Calculated properties

r²SCAN run on Sc₆Ni₅Al (Cmmm) finished: ρ × λ (worst axis) = 11.9 ×10⁻¹⁶ Ω m²
r2SCAN+rVV10 run on La6PtP2S3 (C2/m) finished: La 5d partial density of states at the Fermi level per eV per La atom = 0.83, La 4f partial density of states at the Fermi level per eV per La atom = 0.090, Pt 5d partial density of states at the Fermi level per eV per Pt atom = 0.10, P 3p partial density of states at the Fermi level per eV per P atom = 0.080, S 3p partial density of states at the Fermi level per eV per S atom = 0.062
r²SCAN run on CmRhIr (Imma) finished: ε1 at 633 nm = -10, ε″(633 nm) = 31
r²SCAN run on ZnGa₂AlAs₄ (I-42m) finished: imaginary part of the dielectric constant due to interband transitions at 3 eV = 5.3, imaginary part of the dielectric constant due to interband transitions at 5 eV = 15
r²SCAN run on MgAgAl₂ (Cmcm) finished: ε1 at 633 nm = -6.3, ε″(633 nm) = 32
r²SCAN run on Y₂Nb₂C₃ (C2/m) finished: shortest Nb–C bond length = 2.14 angstrom, shortest Y–C bond length = 2.50 angstrom
r²SCAN run on TlSO₃Cl (R-3m) finished: average atomic basin volume of thallium from Bader analysis = 29.6 Å³, average atomic basin volume of sulfur from Bader analysis = 5.0 Å³, average atomic basin volume of chlorine from Bader analysis = 25.4 Å³, average atomic basin volume of oxygen from Bader analysis = 17.4 Å³
r²SCAN run on Ti₆NbMo₂ (P-3m1) finished: Ti 3d partial density of states at the Fermi level per eV per Ti atom = 0.97, Nb 4d partial density of states at the Fermi level per eV per Nb atom = 0.66, Mo 4d partial density of states at the Fermi level per eV per Mo atom = 0.54
r²SCAN run on Ti₄Nb₃Al (P4/mmm) finished: E_form = -0.09 eV per atom
r²SCAN run on dichromium trisulfide (P-3) finished: mn* parallel to the (001) plane = 1.3 m_0, me* along c = 0.45 m_0
r²SCAN run on YMg₂Rh₂ (P4/mbm) finished: C11 = 174 GPa, C12 = 79.1 GPa, C13 = 60.6 GPa, C33 = 134 GPa, C44 = 40.8 GPa, C66 = 52.8 GPa
r2SCAN+rVV10 run on K2GaNpCl6 (R3) finished: Np atomic magnetic moment μ(Np) = 3.68 μB
r2SCAN+U+rVV10 shifted to the HSE06 gap run on Mn5SnCl12 (C2/m) finished: static refractive index n(0) = 1.90, high-frequency relative permittivity = 3.59, n at 589 nm = 1.94, long-wavelength Δn = 0.066, birefringence (λ = 589 nm) = 0.072, Abbe number = 28
r2SCAN+rVV10 run on PbPtBr₆ (C2/c) finished: valence-band separation Ev1 − Ev2 = 0.00 eV
r²SCAN run on Mn₃Au₅ (C2/m) finished: maximum spin moment within an atomic sphere = 4.28 μB
r²SCAN run on TiNbCP (P-3m1) finished: magnitude of CQ(Nb) = 7.85 MHz, highest ν_NQR(Nb) = 1.31 MHz, Vzz at the P nucleus = -2.13 ×10²¹ V/m², EFG asymmetry parameter η at the P site = 0.00
r²SCAN run on AcRh₂Sn (R-3m) finished: plasma energy = 3.98 eV, RMS Fermi velocity = 5.59 ×10⁵ m/s, ρλ = 18.5 ×10⁻¹⁶ Ω m², minimum plasma frequency = 2.86 eV, ωp,max = 4.44 eV, figure of merit ρλ along the optimal transport axis = 15.5 ×10⁻¹⁶ Ω m²
r²SCAN run on Nb₂CoAu (P4/mmm) finished: ρ × λ (worst axis) = 15.9 ×10⁻¹⁶ Ω m²
r²SCAN run on Sc₃Ru₃BP₂ (P-62m) finished: volume per atom = 14.1 Å³/atom
HSE06 run on CeNdBr₅ (P2₁/m) (remark: 4f levels left out) finished: calculated bandgap = 0.73 eV
r²SCAN run on TiMoGe₄ (Cmmm) finished: absorptive part ε2 of the interband dielectric function averaged from 800 to 2500 nm = 30
r²SCAN run on PaSc₂Co₂ (Immm) finished: Vzz at the Sc nucleus = -1.70 ×10²¹ V/m², EFG asymmetry parameter η at the Sc site = 0.11, magnitude of CQ(Sc) = 9.07 MHz, highest ν_NQR(Sc) = 1.94 MHz, Vzz at the Co nucleus = 4.60 ×10²¹ V/m², EFG asymmetry parameter η at the Co site = 0.97
r2SCAN+rVV10 run on Tl₃TbTm₂Se₆ (C2/m) finished: mh* (⊥ ab plane) = 0.16 m_0, effective mass of holes in the a direction = 0.46 m_0, b-axis hole mass mh,b = 0.46 m_0
r2SCAN+rVV10 run on K2Na(CO3)(HCO3)·2H2O (Pnma) finished: Vzz at the K nucleus = -1.74 ×10²¹ V/m², EFG asymmetry parameter η at the K site = 0.75, magnitude of CQ(K) = 2.53 MHz, highest ν_NQR(K) = 1.38 MHz, Vzz at the Na nucleus = 1.90 ×10²¹ V/m², EFG asymmetry parameter η at the Na site = 0.40